Computed values

- Si<sub>0.5</sub>Ge<sub>0.5</sub>(100)-(2×1):Cl with one Cl bonded to each dimer atom versus amorphous SiO<sub>2</sub> with 4.1 OH per square nanometre, initial uptake of GeCl4 with no inhibitor, P<sub>prec</sub> = 10 Pa: transition-state theory on r²SCAN+rVV10 (no better than guessing on published processes) (remark: this method missed its lab check on sticking probabilities; first steps on ideal surfaces, not a film's selectivity; one patch of a glass that a learned potential made; the reference surface relaxed to a lower form; the slab has a lower form; this approach missed its lab check on selectivity; uptake on Cl-terminated SiGe may be too low; uptake on SiO2 may be too high) base-10 logarithm of the uptake rate on Cl-passivated SiGe divided by that on SiO<sub>2</sub> at 400 °C -16.4